H2O2PRb in Pnma, #62, substitutional Se impurity at the O site (Se_O), 1 in 16 by r2SCANh (remark: doubtful: the cell isn't fully relaxed) → calculated widest gap near the Fermi level 5.438 eV, calculated gap between filled and empty levels 5.438 eV
Al3GaIn2Sb6 in Pm, #6 by PBE0 → calculated widest gap near the Fermi level 1.765 eV, calculated gap between filled and empty levels 1.765 eV